{"formula": "TlSr2FeO5", "sg": "Cmc2_1, no. 36", "xc": "r2SCAN+U", "electron mass (along a) [m_e]": 0.35, "electron mass (along c) [m_e]": 0.42, "electron mass (along b) [m_e]": 0.63}
{"formula": "SrNiRh2Ga4", "sg": "R-3m", "xc": "DFT (r2SCAN)", "states at the Fermi level per eV per atom of its element (Sr 4d)": 0.42, "states at the Fermi level per eV per atom of its element (Ni 3d)": 0.48, "states at the Fermi level per eV per atom of its element (Rh 4d)": 0.54, "states at the Fermi level per eV per atom of its element (Ga 4s)": 0.038, "states at the Fermi level per eV per atom of its element (Ga 4p)": 0.30}
{"formula": "Nd3NbO7", "sg": "Pnma, no. 62", "xc": "r2SCAN shifted to the HSE06 gap", "refractive index at 589 nm (along a)": 2.09, "refractive index at 589 nm (along b)": 2.15, "refractive index at 589 nm (along c)": 2.11}
{"formula": "Ni3Ti2Te3O16", "sg": "Cm", "xc": "r2SCAN+U", "electrons per atom (filled shells, Ni 3d)": 8.2, "band centre from the valence band top (filled shells, Ni 3d) [eV]": -2.92, "electrons per atom (filled shells, Ti 3d)": 1.9, "band centre from the valence band top (filled shells, Ti 3d) [eV]": -3.51, "electrons per atom (filled shells, Te 5s)": 0.7, "band centre from the valence band top (filled shells, Te 5s) [eV]": -10.70}
{"formula": "K3Mn2O8", "sg": "R-3m", "xc": "r2SCAN+U", "magnetisation [T]": 0.058, "spin polarisation at Fermi level [%]": 100}
{"formula": "MgGa2", "sg": "P6/mmm, no. 191", "xc": "DFT (r2SCAN)", "states at the Fermi level [per eV per atom]": 0.31}
{"formula": "NaYZnSe3", "sg": "P21/m", "xc": "r2SCAN+rVV10", "electron mass (along b) [m_e]": 0.31, "electron mass (along a) [m_e]": 0.51, "electron mass (normal to the ab plane) [m_e]": 13}
{"formula": "SrRu3O12", "sg": "R3c", "xc": "DFT (r2SCAN)", "mean Bader charge (Sr) [e]": 1.69, "mean Bader charge (Ru) [e]": 2.33, "mean Bader charge (O) [e]": -0.72}
{"formula": "La7OsCl12", "sg": "R-3, no. 148", "xc": "r2SCAN+rVV10", "nearest neighbours (La–Os) [Å]": 2.81, "nearest neighbours (La–Cl) [Å]": 2.88}
{"formula": "(NO2)RuF6", "sg": "Cmmm, no. 65", "xc": "r2SCAN+rVV10", "net moment [μB/atom]": 0.00}
{"formula": "Ba4BiAsI2", "sg": "P2/m, no. 10", "xc": "r2SCAN+rVV10", "energy above hull [meV/atom]": 11, "cohesive energy [eV/atom]": 3.83, "density [g/cm³]": 5.16, "formation energy with spin-orbit coupling [eV/atom]": -1.647}
{"formula": "TlNiTc2O8", "sg": "C2/m, no. 12", "xc": "r2SCAN+U", "magnetisation [T]": 0.059, "spin polarisation at Fermi level [%]": -100}
{"formula": "Mn2IrSi", "sg": "F-43m, no. 216", "xc": "DFT (r2SCAN)", "interband ε2 (3 eV)": 16, "interband ε2 (5 eV)": 11}
{"formula": "KNpVCl6", "sg": "P-31c", "xc": "r2SCAN+U+rVV10 shifted to the HSE06 gap", "onset of direct absorption at 1 per μm [eV]": 4.40, "calculated onset above band gap [eV]": 0.63, "onset of direct absorption at 10 per μm [eV]": 5.05, "direct absorption at 589 nm [per μm]": 0.00, "efficiency of an ideal solar cell 0.5 μm thick by direct absorption [%]": 0.0}
{"formula": "Hf2MoRu5B2", "sg": "P4/mbm, no. 127", "xc": "DFT (r2SCAN)", "mean Bader charge (Hf) [e]": 1.76, "mean Bader charge (Mo) [e]": 0.70, "mean Bader charge (Ru) [e]": -0.69, "mean Bader charge (B) [e]": -0.37}
{"formula": "P4O9 (tetraphosphorus nonaoxide)", "sg": "R-3c, no. 167", "xc": "r2SCAN+rVV10", "energy of formation [eV/atom]": -2.05}
{"formula": "MgVRh", "sg": "I4/mmm", "xc": "DFT (r2SCAN)", "width of hyperbolic range [eV]": 0.00, "mean interband ε2 from 800 to 2500 nm": 40}
{"formula": "Hf2Rh3In", "sg": "P4/mmm, no. 123", "xc": "DFT (r2SCAN)", "interband ε2 (3 eV)": 14, "interband ε2 (5 eV)": 14}
{"formula": "MgCo3Ga2", "sg": "P4/mmm, no. 123", "xc": "DFT (r2SCAN)", "colour CIELAB (L*)": 77, "colour CIELAB (a*)": 0.00, "colour CIELAB (b*)": 4, "colour CIELAB (C*)": 4}
{"formula": "BaTiSe3 (barium titanium selenide)", "sg": "Cmc2_1, no. 36", "xc": "r2SCAN+rVV10", "states at the Fermi level per eV per atom of its element (Ba 5d)": 0.007, "states at the Fermi level per eV per atom of its element (Ti 3d)": 0.10, "states at the Fermi level per eV per atom of its element (Se 4p)": 0.051}
{"formula": "YPtZn11", "sg": "C2/m, no. 12", "xc": "DFT (r2SCAN)", "volume [Å³/atom]": 15.3}
{"formula": "Ni2IrGe", "sg": "P4/mmm", "xc": "DFT (r2SCAN)", "interband ε2 (0.5 eV)": 55, "interband ε2 (0.75 eV)": 45, "interband ε2 (1 eV)": 64, "interband ε2 (1.25 eV)": 47, "interband ε2 (1.5 eV)": 36, "interband ε2 (2 eV)": 33}
{"formula": "V2(PO4)3", "sg": "P2_1/c, no. 14", "xc": "r2SCAN+U", "bulk modulus [GPa]": 65}
{"formula": "aragonite-type AmBO3", "xc": "DFT (r2SCAN)", "net moment [μB/atom]": 0.00}